Calculated properties

With SevenNet-l3i5 (machine-learned potential), we obtain for Ti3IrPd2Ge2Si in Amm2 a lowest optical phonon at the zone centre (negative if imaginary) of 63.82 cm⁻¹.
Calculations on CuAl8 in I4/mmm with PET-OMat-S (machine-learned potential) yield a lowest optical phonon at the zone centre (negative if imaginary) of 66.92 cm⁻¹.
Calculations on BaCu3Si in P4/nmm with SevenNet-0 (machine-learned potential) yield a lowest optical phonon at the zone centre (negative if imaginary) of 41.36 cm⁻¹.
Calculations on tetragonal As1 Nb1 Ti1 in P4/nmm with HISS yield a lowest optical phonon at the zone centre (negative if imaginary) of 70.38 cm⁻¹.
Calculations on monoclinic Cr1 Mo3 V8 in C2/m with MACE-MPA-0 (machine-learned potential) yield a lowest optical phonon at the zone centre (negative if imaginary) of 156.4 cm⁻¹.
With MACE-MPA-0 (machine-learned potential), we obtain for tetragonal Co1 Fe3 Ta4 in I4/mmm a lowest optical phonon at the zone centre (negative if imaginary) of 54.96 cm⁻¹.
Calculations on V2CrMn in P4/mmm with PET-OMat-S (machine-learned potential) yield a lowest optical phonon at the zone centre (negative if imaginary) of 205.4 cm⁻¹.
Calculations on CsUO3Br in P21/m with DFT (PBEsol) yield a lowest optical phonon at the zone centre (negative if imaginary) of 27.96 cm⁻¹, a mean electronic relative permittivity of 3.834 and a long-wavelength refractive index (mean over directions) of 1.958.
Calculations on monoclinic Cd2 Hg1 Mg2 Te5 in Cm with PET-MAD-S 1.6 (machine-learned potential) yield a lowest optical phonon at the zone centre (negative if imaginary) of 21.46 cm⁻¹.
Calculations on monoclinic As1 P1 Sb2 Sc4 in P2/m with PET-OMAD-S (machine-learned potential) yield a lowest optical phonon at the zone centre (negative if imaginary) of 84.37 cm⁻¹.
With PET-OMat-S (machine-learned potential), we obtain for orthorhombic Co4 Ni1 in Immm a lowest optical phonon at the zone centre (negative if imaginary) of 114.9 cm⁻¹.
With PET-MAD-S 1.6 (machine-learned potential), we obtain for rhombohedral F1 Ge1 Sr1 in R-3m a lowest optical phonon at the zone centre (negative if imaginary) of 89.61 cm⁻¹.
With DFT (r2SCAN), we obtain for TiMnFePt in F-43m (remark: doubtful) a lowest optical phonon at the zone centre (negative if imaginary) of 171.9 cm⁻¹.
Calculations on monoclinic C2 Cu2 N2 O1 S1 in Pm with SevenNet-l3i5+D3(BJ) (machine-learned potential) (remark: doubtful: it relaxed to a cell whose proportions differ from the given one's by over 8%) yield a lowest optical phonon at the zone centre (negative if imaginary) of 49.72 cm⁻¹.
With PET-OMat-S (machine-learned potential), we obtain for monoclinic As4 Fe2 Mo1 Ti1 in Pm a lowest optical phonon at the zone centre (negative if imaginary) of 91.01 cm⁻¹.
With MACE-MPA-0 (machine-learned potential), we obtain for monoclinic Ir2 Nb1 in C2/m a lowest optical phonon at the zone centre (negative if imaginary) of 81.55 cm⁻¹.
Calculations on CO2-III in Cmce (at 6 GPa) with rVV10 yield a lowest optical phonon at the zone centre (negative if imaginary) of 99.03 cm⁻¹.
Calculations on Co2PtNi3 in P3m1 with MACE-MPA-0 (machine-learned potential) yield a lowest optical phonon at the zone centre (negative if imaginary) of 57.87 cm⁻¹.
With MACE-MPA-0 (machine-learned potential), we obtain for tetragonal Al4 Co1 Pt2 in P4/mmm a lowest optical phonon at the zone centre (negative if imaginary) of 87.87 cm⁻¹.
With EAM (force field), we obtain for TaPd7 in I4/mmm a lowest optical phonon at the zone centre (negative if imaginary) of 89.47 cm⁻¹.
With PET-OMat-S (machine-learned potential), we obtain for tetragonal Al1 Ru8 in I4/mmm a lowest optical phonon at the zone centre (negative if imaginary) of -175.9 cm⁻¹.
Calculations on Ga3As2Se in P-3m1 with SevenNet-l3i5 (machine-learned potential) yield a lowest optical phonon at the zone centre (negative if imaginary) of -54.40 cm⁻¹.
With DFT (PBEsol), we obtain for Ni5Co2Sn in I4/mmm a lowest optical phonon at the zone centre (negative if imaginary) of 120.6 cm⁻¹.
Calculations on Ag2PbSiO4 in P-6m2 with PET-OMat-S (machine-learned potential) yield a lowest optical phonon at the zone centre (negative if imaginary) of -303.8 cm⁻¹.